Simulation summary

[r²SCAN, with independent particles] h-YInO₃, gap: own, wavelength: 2000, height: 400: highest principal refractive index n_max (2000 nm) = 2.04
[r²SCAN, from the Fermi surface] Tc₂N (P6₃/mmc, no. 194): mean intraband plasma frequency = 5.37 eV
[DFT (r2SCAN)] Fe4AlSi3 (R3): enthalpy of formation = -0.26 eV/atom
[HSE06+D3] Cd₂P₂Se₆ (R3̄, no. 148): HSE06 maximum zone-center phonon frequency without the non-analytical term correction = 493 cm⁻¹, HSE06 IR intensity ratio I_max/ΣI = 58 %, IR intensity of the strongest mode (HSE06) = 495 km/mol per formula unit, HSE06 total integrated infrared absorption intensity per unit volume = 7.26 km/mol per Å³, strongest IR-active phonon frequency from the HSE06 hybrid functional = 453 cm⁻¹
[DFT (r2SCAN)] BaCa2P2 (P-3m1): density = 3.01 g/cm³, energy relative to competing phases = -39 meV atom⁻¹, cohesion energy = 3.96 eV/atom
[Boltzmann equation in the hybrid HSE06] LaMoN3 (C2/c): HSE06 BTE fraction of phonon thermal conductivity arising from intermode tunneling at 300 K = 9.00 %, ratio of κL along the most conductive direction to that along the least conductive at 300 K (Boltzmann transport, HSE06) = 1.90, phonon thermal conductivity κph in the direction where it is lowest, from the Boltzmann equation with HSE06 at 300 K = 2.57 W/m·K, average frequency-normalised phonon broadening at 300 K at the HSE06 level = 2.2 %, average lattice thermal conductivity at 300 K (HSE06) = 3.48 W/m·K
[isotropic Eliashberg theory in r²SCAN] LiSc₃Ru₂ (P4/mmm, no. 123): isotropic Migdal–Eliashberg critical temperature = 0.0 K
[DFT (PBEsol)] half-Heusler MgAuSn: enthalpy of formation = -0.47 eV/atom
[DFT (r2SCAN)] CsMnH₃ (R3̄m, no. 166): volume per atom = 15.7 Å³/atom
[HSE06 with spin-orbit coupling where it matters, over all directions] orthorhombic ZnGeN2 (Pna21): average electron effective mass = 0.23 m0
[HSE06, on the structure from r²SCAN] Al₂GeS (I4̄2d, no. 122): HSE06 electronic dielectric constant = 8.68
[DFT (r2SCAN)] CuPt-ordered Ga₀.₅Al₀.₅As (R3m, no. 160): largest eigenvalue of κ_lat (r2SCAN, phonon BTE, T = 300 K) = 46.25 W/m·K, average LTC at 300 K excluding isotope scattering, from r2SCAN Boltzmann transport calculations = 44.79 W/m·K, four-phonon (4ph) share of scattering among the phonons responsible for heat transport at 300 K from the Peierls–Boltzmann equation in r2SCAN = 10.1 %, κ-weighted median phonon MFP (r2SCAN, BTE, 300 K) = 189.8 nm, κph,a (300 K, r2SCAN BTE) = 46.25 W/m·K, component of the lattice thermal conductivity tensor along b at 300 K (DFT-r2SCAN, BTE) = 46.25 W/m·K [experiment: Ga0.5Al0.5As (alloy, F-43m): thermal conductivity 11 W/(m K) (alloy)]
[DFT (r2SCAN)] ScFe₆Ge₄ (R3̄m, no. 166): bulk elastic modulus = 140 GPa
[DFT (r2SCAN)] Sc₄TiN₅ (I4/m, no. 87): enthalpy of formation = -2.13 eV/atom
[DFT (r2SCAN)] BaLa8Co4 (I4/m): imaginary part of the interband dielectric function averaged over 800–2500 nm = 43.9, mean absorption cross section per unit volume of a small sphere in water at wavelengths from 700 to 1350 nm = 5.1 μm² per μm³, mean absorption cross section per unit volume of a small sphere in water at wavelengths from 400 to 700 nm = 16.1 μm² per μm³
[Meep, on r²SCAN+rVV10] CaCu₄As₂ (R3̄m, no. 166): 248 nm extinction ratio as a wire-grid polarizer = 27.3 dB, transmission of the wire grid at 248 nm = 44 %
[hybrid DFT (HSE06)] Lu₃AlO₆ (R3̄, no. 148): theoretical band gap = 6.13 eV
[derived from AMSET without the carriers' screening of phonons (r²SCAN's bands fitted to HSE06's, with spin-orbit coupling), and from the phonons' Boltzmann equation (r²SCAN+U)] ilmenite-type CuVO3 (R-3): dimensionless figure of merit at 300 K, optimised over hole concentration, using the computed phonon thermal conductivity = 0.0861
[DD-r²SCANH with spin-orbit coupling] Ba₂Hf₇O₁₆ (R3̄, no. 148): lowest direct band-to-band transition energy minus band gap in DD-r2SCANH = 0.21 eV
[DFT (r2SCAN)] Zn3Zr2O7 (Cmc21): enthalpy of formation = -2.57 eV/atom
[DFT (r2SCAN)] CrNi12Si3 (P4/mmm) (remark: the magnetic order is undecided): highest magnetic moment on any atom = 2.24 μB, magnetic polarization J = 0.13 T, magnitude of the spin polarization at the Fermi level = 36 %, energy by which FM order is favored over the best competing order = -1 meV per magnetic atom
[full matrix elements in PBEsol, on HSE06's bands] LiBaP (P6₃/mmc, no. 194): electron mobility calculated with full electron–phonon matrix elements = 52 cm²/Vs
[DFT (r2SCAN)] MnNi3Ga (C2/c), (110) surface: vacuum work function = 4.53 eV
[hybrid DFT (HSE06)] ZrSnTe₄ (P2/m, no. 10): theoretical band gap = 0.00 eV